| crystal | symmetry | case | functional | remark | Arrhenius activation energy at 300 °C of the net-transport (not tracer) diffusivity of Si (along c) [eV] | log10 of the net-transport (not tracer) diffusivity of Si in cm²/s at 100 °C (along c) | log10 of the net-transport (not tracer) diffusivity of Si in cm²/s at 300 °C (along c) | log10 of the net-transport (not tracer) diffusivity of Si in cm²/s at 400 °C (along c) |
|---|---|---|---|---|---|---|---|---|
| Si₂Ti | Cmcm | stoichiometric crystal | PBEsol + transition-state theory with r2SCAN vibrations | the same calculation in r2SCAN missed its lab check on diffusion in compounds; leaves out a mechanism that could be faster; a lower path may exist | 1.33 | -20.4 | -14.2 | -12.4 |